[DFT-HSE06] alpha-alumina, iridium at an interstitial site, charge +2, spin 1/2, about Ci symmetry, nucleus: O with 4 Al at 1.88 to 2.08 Å and 1 Ir at 2.22 Å, 2.22 Å from the atom with the most spin, mean of 2 alike: principal ¹⁷O hyperfine value (smallest in size) = -89.5 MHz, principal ¹⁷O hyperfine value (middle in size) = -90.0 MHz, principal ¹⁷O hyperfine value (largest in size) = -167 MHz, core-polarization part of the isotropic ¹⁷O hyperfine coupling = 20.3 MHz